MgTlBi (F-43m) / PET-OMat-S (machine-learned potential) (remark: without LO-TO splitting) / highest zone-center phonon frequency 173 cm-1
orthorhombic Al4PtRu3 (No. 47) / PET-OMat-S (machine-learned potential) / volume 14 Å³/atom
monoclinic BiO2 (No. 15), uniaxial strain ∥ [100]: -2.4%, transverse dimensions constant / r2SCAN / mean distance to the nearest neighbour 2.097 Å / shortest distance from Bi to its first shell of neighbours 2.059 Å / longest distance from Bi to its first shell of neighbours 2.301 Å
rhombohedral Ag4CaP2 (No. 166) / HSE06 / density of states within about 0.2 eV of the Fermi level 0.031 states/eV per atom
monoclinic Ga2Li2Se3Te (No. 5) / optB88-vdW / mean electron effective mass 0.24 m_e
monoclinic Al2InP2Sb (No. 8) / r2SCAN / transverse speed of sound in a polycrystal 3.152 km/s / elastic Debye temperature 357.9 K
MnAu5 (P-62m), at 9 GPa / PBEsol / computed band gap 0.0 eV
trigonal F6InNaSr (No. 149) / HSE06 / density 3.876 g/cm³ / mean distance to the nearest neighbour 2.147 Å / lattice constant a 5.699 Å / lattice constant c 5.170 Å / mean distance from the In site to its 6 nearest neighbours 2.083 Å
monoclinic CNS2Y4 (No. 10) / OFR2 / formation energy -1.8 eV/atom
hexagonal Ag2Al3Sr (No. 191), with the lattice vectors of SrPd2Al3 / HSE06 / lowest optical phonon at the zone centre (negative if imaginary) 111.5 cm⁻¹
tetragonal CaHf2N4Sr (No. 99) / PBEsol (remark: doubtful) / mean electron effective mass 0.30 m_e
tetragonal ordered Mg0.6Zn0.4O (No. 139), +5.4% [001]/[100] shear strain / HSE06 / computed band gap 4.0 eV
rhombohedral BaI6Sn2 (No. 166) / r²SCAN+rVV10 / formation energy -1.3 eV/atom
SiP (P63/mmc) / HSE06+D3(BJ) / formation energy 0.0 eV/atom; vs observed: SiP (Cmc21): formation enthalpy -15 kcal/mol, or -0.325 eV/atom
tetragonal Cu2In (No. 129) / PBEsol / resistivity times mean free path, ρλ (along c) 7.813 10⁻¹⁶ Ω m²
GeS2 (Ibam) / rVV10 / lowest optical phonon at the zone centre (negative if imaginary) 81.85 cm⁻¹
rhombohedral Fe5W3 (No. 155) / AM05 / net magnetic moment 0.9 μB/atom
CuAl2-type FeGe2 / SevenNet-0 (machine-learned potential) / volume 14 Å³/atom
tetragonal Ag2LiPdZr8 (No. 139), +1.5% [100]/[001] shear strain / PBEsol / lowest optical phonon at the zone centre (negative if imaginary) 51.32 cm⁻¹
monoclinic As8GeSe8Sn7 (No. 3) / rVV10 / formation energy -0.2 eV/atom
orthorhombic BCRu4Sc2Si2 (No. 38), with the lattice vectors of Sc2Co4BCSi2 / PET-OMat-S (machine-learned potential) (remark: without LO-TO splitting) / highest zone-center phonon frequency 764 cm-1
rhombohedral Cl3Cs (No. 166) / MACE-MPA-0+D3(BJ) (machine-learned potential) / volume 49 Å³/atom
cubic CdH6IrRb (No. 216) / HSE06 / computed band gap 4.0 eV
LiLaTe2 (R-3m) / r2SCAN / lattice constant a 4.567 Å / lattice constant c 21.33 Å / density 5.185 g/cm³ / mean distance to the nearest neighbour 3.158 Å